First-principles data

1. trigonal Ac6MnSi2S14 (P3): r2SCAN+rVV10 electron density of states mass 1.3 m_e, effective density of conduction states at 300 K 3.7e+19 per cm³, distance to the next conduction band of its spin 0.42 eV, distance to the conduction bottom of the other spin 0.02 eV, hole mass 5.9 m_e, hole density of states mass 6.0 m_e
2. tetragonal Ti2FeIr2AuAl2 (P-4m2): r2SCAN bulk modulus 195 GPa
3. cubic YbTi2Al20 (Fd-3m): r2SCAN elastic constant (C11) 155 GPa, elastic constant (C12) 61.6 GPa, elastic constant (C44) 73.7 GPa
4. filled skutterudite BaOs4Sb12: r2SCAN interband ε2 (3 eV) 23, interband ε2 (5 eV) 11
5. monoclinic Gd4TiO4Se4 (C2/m): r2SCAN net moment 0.00 μB/atom
6. Ba2BiIrO6 (Fm-3m): r2SCAN plasma frequency 0.91 eV, rms Fermi velocity 1.24 ×10⁵ m/s, resistivity times mean free path 87.6 ×10⁻¹⁶ Ω m², spin polarisation of current -100 %
7. monoclinic NaCr2MoF8 (C2/m): r2SCAN+U shifted to the HSE06 gap refractive index at 589 nm (along b) 1.54, refractive index at 589 nm (along a) 1.55, refractive index at 589 nm (perpendicular to the ab plane) 1.57
8. trigonal Cs2Al2Sb2O7 (P-3m1): r2SCAN with spin–orbit coupling valence spin splitting 0.00 meV, valence spin splitting coefficient α 0.00 eV Å, conduction spin splitting 0.00 meV, conduction spin splitting coefficient α 0.00 eV Å
9. triclinic C5H5AuClNO (P-1): r2SCAN+rVV10 distance to the next valence band 0.03 eV
10. Na2PmYTe4 (P2/m): r2SCAN+rVV10 energy of formation -1.58 eV/atom
11. monoclinic Ca2Pd9As3 (C2/c): r2SCAN states at the Fermi level per eV per atom of its element (Ca 3d) 0.23, states at the Fermi level per eV per atom of its element (Pd 4d) 0.37, states at the Fermi level per eV per atom of its element (As 4s) 0.093, states at the Fermi level per eV per atom of its element (As 4p) 0.55
12. Hf2TiN3 (I4/mmm): r2SCAN interband ε2 (0.5 eV) 6.7, interband ε2 (0.75 eV) 3.9, interband ε2 (1 eV) 2.8, interband ε2 (1.25 eV) 13, interband ε2 (1.5 eV) 30, interband ε2 (2 eV) 7.3